First-principles data

amorphous SiO2 with 4.1×10¹⁴ OH/cm², reaction [C4H10O3P]* + Mo(cht)(CO)3 → [C4H10O3P]Mo(cht)(CO)2* + CO (Mo(cht)(CO)3 = tricarbonyl(cycloheptatriene)molybdenum) at a full inhibitor layer of butylphosphonic acid (bound by BuPO3H2 + OH* → PC4H10O3* + H2O; 3.4 per nm²), A = 1.45 nm² per cell
functional: r2SCAN+rVV10
remark: a spectator ligand has slipped on or left its metal; an unconfirmed saddle; one patch of a glass that a learned potential made; the slab has a lower form
partial charge of the reacting O atom at the transition state from Bader analysis: -1.53 e
partial charge of the reacting Mo atom at the transition state from Bader analysis: 1.41 e
partial charge of the reacting C atom at the transition state from Bader analysis: 1.14 e